Q: What does optB88-vdW//rev-vdW-DF2 give for the surface reaction SiHCl3_ads → SiCl3_ads + H_ads on single-crystal Mo(110) (remark: the same calculation in rev-vdW-DF2 missed its lab check; it probably has a faster way to split; the saddle is mainly another motion than the bond's breaking)?
A: The reaction barrier measured from the adsorbed reactant is 0.12 eV and the transition-state energy referenced to the vapor-phase reactant is -0.54 eV.

Q: What does RPBE//rev-vdW-DF2 give for the reaction IrCp(CO)2* → Ir(CO)2* + (Cp)* on Si-terminated IrSi(011) (axes b < a < c)?
A: The reaction barrier measured from the adsorbed reactant is 0.09 eV and the transition-state energy referenced to the vapor-phase reactant is -0.25 eV.

Task: estimate the RPBE//rev-vdW-DF2 result for the surface reaction C2H6_ads → C2H5_ads + H_ads on single-crystal Cu(111) (remark: the reactant is unbound in this method, so this means little).
Answer: reaction barrier measured from the adsorbed reactant 1.77 eV

Q: What does RPBE//rev-vdW-DF2 give for the decomposition of surface-bound C2H5 to surface-bound CH3 and CH2 on silicon-terminated NbSi2(10-12) (remark: the surface itself rearranges)?
A: The reaction barrier measured from the adsorbed reactant is 1.98 eV.

Task: estimate the r²SCAN+rVV10//rev-vdW-DF2 result for the surface reaction CHNH2_ads → CHNH_ads + H_ads on single-crystal Ru(10-15) (remark: the same calculation in rev-vdW-DF2 missed its lab check).
Answer: reaction barrier measured from the adsorbed reactant 0.72 eV

Q: What does RPBE//rev-vdW-DF2 give for H loss from cyclo[C(CH2)CHCHCHCH]* to the surface, giving cyclo[C(CH2)CCHCHCH]* + H*, on Pt(111)?
A: The reaction barrier measured from the adsorbed reactant is 1.59 eV and the transition-state energy referenced to the vapor-phase reactant is 0.06 eV.

Q: What does optB88-vdW//rev-vdW-DF2 give for the reaction SiCH3(a) → CH3(a) + Si(a) on TaSi2(10-12) (Si termination) (remark: the same calculation in rev-vdW-DF2 missed its lab check)?
A: The reaction barrier measured from the adsorbed reactant is 1.59 eV.

Q: What does optB88-vdW//rev-vdW-DF2 give for MoOCl3(a) → MoOCl2(a) + Cl(a) on the Si-terminated (110) face of Mo3Si (remark: the same calculation in rev-vdW-DF2 missed its lab check)?
A: The reaction barrier measured from the adsorbed reactant is 0.12 eV and the transition-state energy referenced to the vapor-phase reactant is -3.06 eV.

Task: estimate the RPBE//rev-vdW-DF2 result for the surface reaction CH3CHC_ads → CH2CHC_ads + H_ads on single-crystal Rh(211).
Answer: reaction barrier measured from the adsorbed reactant 0.35 eV

Task: estimate the RPBE//rev-vdW-DF2 result for the surface reaction CH3CH_ads → CH3_ads + CH_ads at the Al-terminated (001) surface of θ-CuAl2.
Answer: reaction barrier measured from the adsorbed reactant 1.66 eV

Task: estimate the rev-vdW-DF2 result for the decomposition of surface-bound CHOH to surface-bound CH and OH on silicon-terminated CoSi2(111) (remark: this method missed its lab check).
Answer: reaction barrier measured from the adsorbed reactant 0.47 eV

Task: estimate the RPBE//rev-vdW-DF2 result for the reaction CO* → C* + O* on N-terminated ε-TaN(10-11).
Answer: reaction barrier measured from the adsorbed reactant 0.77 eV and transition-state energy referenced to the vapor-phase reactant -0.45 eV

Q: What does optB88-vdW//rev-vdW-DF2 give for the elementary step SiClF* → SiCl* + F* at the Ni/Si-terminated (111) surface of NiSi (remark: the same calculation in rev-vdW-DF2 missed its lab check; the surface itself rearranges)?
A: The reaction barrier measured from the adsorbed reactant is 0.52 eV.

Q: What does optB88-vdW//rev-vdW-DF2 give for the reaction MoO(NH2)(OH)* → MoO(NH)(OH)* + H* on Mo/N-terminated β-Mo2N(001) (remark: the same calculation in rev-vdW-DF2 missed its lab check; the program warned about an electronic state)?
A: The reaction barrier measured from the adsorbed reactant is 1.44 eV.

Q: What does r²SCAN+rVV10//rev-vdW-DF2 give for the reaction AlH2(Me-amd)* → AlH(Me-amd)* + H* on Al/Rh-terminated RhAl(110) (Me-amd: N,N'-dimethylacetamidinate) (remark: the same calculation in rev-vdW-DF2 missed its lab check)?
A: The reaction barrier measured from the adsorbed reactant is 0.05 eV and the transition-state energy referenced to the vapor-phase reactant is -3.84 eV.

Q: What does rev-vdW-DF2 give for SiCl2CH3* → CH3* + SiCl2* over the Si-terminated (011) facet of RhSi (MnP-type structure, b < a < c) (remark: this method missed its lab check)?
A: The reaction barrier measured from the adsorbed reactant is 0.90 eV.

Q: What does RPBE//rev-vdW-DF2 give for the splitting of adsorbed SiF4 into adsorbed SiF3 and one fluorine adatom on the silicon-terminated (10-11) plane of hexagonal MoSi2?
A: The reaction barrier measured from the adsorbed reactant is 1.17 eV and the transition-state energy referenced to the vapor-phase reactant is 1.25 eV.

Task: estimate the rev-vdW-DF2 result for the reaction W((CH3)3CN)2(N(CH3)2)2* → W((CH3)3CN)2(CH3NCH2)(N(CH3)2)* + H* on W(110) (remark: this method missed its lab check).
Answer: reaction barrier measured from the adsorbed reactant 0.54 eV and transition-state energy referenced to the vapor-phase reactant -4.04 eV

Task: estimate the rev-vdW-DF2 result for the reaction SiBr3CH3* → SiBr2CH3* + Br* on Si-terminated C54-TiSi2(111) (remark: this method missed its lab check).
Answer: reaction barrier measured from the adsorbed reactant 0.49 eV and transition-state energy referenced to the vapor-phase reactant 0.01 eV

Task: estimate the r²SCAN+rVV10//rev-vdW-DF2 result for CNH* → NH* + C* on Hf/N-terminated HfN(100) (remark: the same calculation in rev-vdW-DF2 missed its lab check; the program warned about an electronic state; the barrier may be too low, as DFT didn't follow the whole path).
Answer: reaction barrier measured from the adsorbed reactant 1.24 eV

Q: What does rev-vdW-DF2 give for the reaction Al(EtCp)I* → Al(EtCp)* + I* on Al/Co-terminated CoAl(110) (remark: this method missed its lab check; an earlier saddle may be higher)?
A: The reaction barrier measured from the adsorbed reactant is 0.49 eV.

Task: estimate the rev-vdW-DF2 result for the reaction SiCl3CH3* → SiCl2CH3* + Cl* on Si-terminated ZrSi2(021) (axes c < a < b) (remark: this method missed its lab check; DFT didn't follow the whole path).
Answer: reaction barrier measured from the adsorbed reactant 0.30 eV and transition-state energy referenced to the vapor-phase reactant -0.10 eV

Q: What does rev-vdW-DF2 give for the decomposition of surface-bound CH2OH to surface-bound CH2 and OH on silicon-terminated NiSi2(111) (remark: this method missed its lab check)?
A: The reaction barrier measured from the adsorbed reactant is 0.82 eV.

Q: What does r²SCAN+rVV10//rev-vdW-DF2 give for the reaction CO* → C* + O* on Ir(111) precovered with 3.9 C per nm² (1.03 nm² cell) (remark: the same calculation in rev-vdW-DF2 missed its lab check on clean surfaces' barriers; the barrier may be too high, as the path starts above the reactants' lowest state; the search may have missed a lower arrangement of the layer)?
A: The reaction barrier measured from the adsorbed reactant is 4.04 eV, the reverse activation barrier from the separately adsorbed products is 1.67 eV, the transition-state energy referenced to the vapor-phase reactant is 1.77 eV and the change in transition-state energy from the clean surface, with both energies relative to the gas is 0.95 eV.

Task: estimate the optB88-vdW//rev-vdW-DF2 result for Al(CH3CH(CH2)CH3)Cl* → Al(CH3CH(CH2)CH3)* + Cl* on the Al/Ir-terminated IrAl(110) surface (remark: the same calculation in rev-vdW-DF2 missed its lab check).
Answer: reaction barrier measured from the adsorbed reactant 0.27 eV

Task: estimate the RPBE//rev-vdW-DF2 result for the dissociation step *CNH → *NH + *C on the (111) facet of Ni.
Answer: reaction barrier measured from the adsorbed reactant 1.88 eV

Q: What does RPBE//rev-vdW-DF2 give for CCHCHCHCC* → CCHCHCHC* + C* on Al/Sc-terminated Al3Sc(111)?
A: The reaction barrier measured from the adsorbed reactant is 0.96 eV.

Q: What does rev-vdW-DF2 give for the elementary step AlFI2* → AlFI* + I* at the Al/Ni-terminated (110) surface of NiAl (remark: this method missed its lab check; a bond is so stretched that an adsorbate may be little more than its pieces)?
A: The reaction barrier measured from the adsorbed reactant is 0.14 eV.

Task: estimate the optB88-vdW//rev-vdW-DF2 result for Al–Cl bond cleavage in Al(N(CH3)2)Cl* to give Al(N(CH3)2)* and Cl* on Al-terminated Al3Ti(110) (remark: the same calculation in rev-vdW-DF2 missed its lab check; the top lies below the separated reactants or products).
Answer: reaction barrier measured from the adsorbed reactant 0.86 eV

Task: estimate the optB88-vdW//rev-vdW-DF2 result for the elementary step SiH2Cl* → SiHCl* + H* at the Co/Si-terminated (100) surface of CoSi (remark: the same calculation in rev-vdW-DF2 missed its lab check; the top lies below the separated reactants or products).
Answer: reaction barrier measured from the adsorbed reactant 0.19 eV

Task: estimate the rev-vdW-DF2 result for the reaction AlFI3(a) → AlI3(a) + F(a) on Al-terminated γ-TiAl(110) (remark: this method missed its lab check; the path may rise further; only an estimate, as no saddle converged; a reactant or product has no intact minimum; further bonds break past the saddle).
Answer: reaction barrier measured from the adsorbed reactant 0.84 eV